Crystal	System	Method	Remark	Result
hydroxylated β-Ga2O3(010) with 5.8 terminal and 5.8 bridging OH/nm²	reaction O-H* + O-GaEt2* → (O)2GaEt* + C2H6 (later ligand exchange; following O-H* + GaEt3 → O-GaEt2* + C2H6; the grafted Ga is bonded to one O and one OH of the surface), 1.37 nm² simulation cell	ωB97M-V//r²SCAN+rVV10	not checked against measurements	reaction energy (to the separated products) -0.18 eV; reaction energy (to the separated products, at the best site found) -0.28 eV; reaction energy (to the adsorbed products, before desorption) -0.60 eV; desorption energy of the gaseous product 0.42 eV
gas-phase protolysis CoCp2 + HCOOH → Co(HCOO)Cp + CpH	-	transition-state theory with Eckart tunneling on ωB97M-V//ωB97X-D3(BJ)	this method missed its lab check on rates; part of the path wasn't followed, so the barrier may be higher; needs a change of spin, so may be far slower	log10 of the rate constant in cm³ molecule⁻¹ s⁻¹ (100 °C, quartet path, high-pressure limit) -20.2; log10 of the rate constant in cm³ molecule⁻¹ s⁻¹ (200 °C, quartet path, high-pressure limit) -18.7; log10 of the rate constant in cm³ molecule⁻¹ s⁻¹ (300 °C, quartet path, high-pressure limit) -17.7; log10 of the rate constant in cm³ molecule⁻¹ s⁻¹ (400 °C, quartet path, high-pressure limit) -17.0
aluminium nitride	hydrogen interstitial complexed with the hydrogen interstitial, charge -1, spin 1/2, about C3v symmetry, nucleus: N with 4 Al at 1.84 to 1.92 Å, 2.14 Å from the atom with the most spin, mean of 3 alike	DFT-HSE06	this charge is never the stable one	principal ¹⁴N hyperfine value (smallest in size) 14.7 MHz; principal ¹⁴N hyperfine value (middle in size) 14.7 MHz; principal ¹⁴N hyperfine value (largest in size) 28.7 MHz; core-polarization part of the isotropic ¹⁴N hyperfine coupling -4.30 MHz
gaseous Co(MeCp)	name: (methylcyclopentadienyl)cobalt	binary-encounter-Bethe (BEB) theory on Hartree-Fock orbitals with an ωB97M-V threshold	not checked against measurements; Hartree-Fock's electronic state may differ from DFT's	total electron-impact ionization cross section at 8 eV 0.252 Å²; total electron-impact ionization cross section at 10 eV 1.06 Å²; total electron-impact ionization cross section at 12 eV 1.88 Å²; total electron-impact ionization cross section at 15 eV 3.37 Å²; total electron-impact ionization cross section at 20 eV 6.58 Å²; total electron-impact ionization cross section at 30 eV 11.5 Å²